Simulation summary

| formula | space group | method | remark | bulk elastic modulus [GPa] |
|---|---|---|---|---|
| CaIrGe2 | R-3m, rhombohedral | MACE-MPA-0 (machine-learned potential) | - | 72 |
| Cu2CdSiS4 | I-42m, tetragonal | PBEsol | - | 85 |
| ScTi5 | P-62m, hexagonal | PET-OMAD-S (machine-learned potential) | - | 90 |
| TiCu3 | Fm-3m | MACE-MPA-0 (machine-learned potential) | - | 143 |
| CdMoN2 | P6_3mc, hexagonal | r2SCAN | - | 204 |
| InAlPBi | P2221 | LDA | - | 57 |
| Fe6SnGe | P4/mmm, tetragonal | PBEsol | - | 193 |
| Sr3CaS2O2 | P4/mmm, tetragonal | AM05 | - | 63 |
| Na5PS | P4/mmm, tetragonal | PET-OMat-S (machine-learned potential) | - | 27 |
| Sc6Sn2O | Fm-3m, cubic | PET-OMAD-S (machine-learned potential) | - | 82 |
| LaCuSn | P6_3mc, hexagonal | PET-MAD-S 1.6 (machine-learned potential) | doubtful: it relaxed to a cell whose proportions differ from the given one's by over 8% | 65 |
| TiHfZr2 | Cmmm, orthorhombic | PET-MAD-S 1.6 (machine-learned potential) | - | 77 |
| Y2ScCu2AgO6 | C2, monoclinic | MACE-MPA-0+D3(BJ) (machine-learned potential) | - | 113 |
| Bi2In2S5O | P1, triclinic | PBEsol | - | 60 |
| WCu4Al3 | P4/mmm | PET-OMat-S (machine-learned potential) | - | 138 |
| TaCu2 | P6/mmm, hexagonal | EAM (force field) | - | 138 |